Calculated properties

1. a Ge dangling bond (backed by two Si and one Ge) near the interface of SiO2 on relaxed Si0.75Ge0.25(001), 0.9 Å into the Si0.75Ge0.25 from interface 1, total charge 0, reaction: Ge• + HCl → Ge-Cl + H: RPBE (remark: one path at one site in one model; the released atom ends up bonded, not free; an end point may not be fully relaxed; the path dips below its start; the path dips below its end; the products have a lower arrangement; not checked against measurements) reaction energy (final less initial state) -0.11 eV